Simulation summary

interstitial O at the Σ27 35.4° asymmetric GB (1 -4 1)/(-11 -4 5) in fcc Cu, site ranked 83 of 91 by stability with a machine-learned interatomic potential (1 = most stable), 1.23 solute atoms/nm² by GGA-PBEsol (remark: not checked against measurements) → segregation energy relative to the most stable bulk Cu site (negative = bound) -0.26 eV